Calculated properties

Ca2PdO4 (Cmmm, no. 65) was studied in PBEsol (remark: without LO-TO splitting), where its highest phonon wavenumber at q = 0 (without LO–TO splitting) equals 530 cm⁻¹. Within PET-OMAD-S (machine-learned potential), AlPO4 (F-43m, no. 216) (at the lattice parameters of AlVO4) (remark: without LO-TO splitting) is found to have a highest phonon wavenumber at q = 0 (without LO–TO splitting) of 940 cm⁻¹. In4As2PSb (I-4) (+2% biaxial strain in the (001) plane) was studied in GFN1-xTB (tight binding) (remark: without LO-TO splitting), where its highest phonon wavenumber at q = 0 (without LO–TO splitting) equals 313 cm⁻¹. KSr2O6I (R-3, no. 148) ((11-20) biaxial strain, ε = +1.5%) was studied in r²SCAN (remark: doubtful: the cells may differ in a second way, such as a distortion that only some of them made, so their differences needn't come from the stated change; without LO-TO splitting), where its highest phonon wavenumber at q = 0 (without LO–TO splitting) equals 713 cm⁻¹. SnSi5 (P3m1, no. 156) was studied in GFN1-xTB (tight binding) (remark: without LO-TO splitting), where its highest phonon wavenumber at q = 0 (without LO–TO splitting) equals 466 cm⁻¹. Within r²SCAN, CaLaAu4 (Imm2, no. 44) (remark: without LO-TO splitting) is found to have a highest phonon wavenumber at q = 0 (without LO–TO splitting) of 180 cm⁻¹. Au2Cu2SnSb (I4mm) (+2% biaxial strain in the (001) plane) was studied in MACE-MPA-0 (machine-learned potential) (remark: without LO-TO splitting), where its highest phonon wavenumber at q = 0 (without LO–TO splitting) equals 155 cm⁻¹. Within PET-OMat-S (machine-learned potential), Ir3Ga2Al (P4/mmm, no. 123) (remark: without LO-TO splitting) is found to have a highest phonon wavenumber at q = 0 (without LO–TO splitting) of 348 cm⁻¹.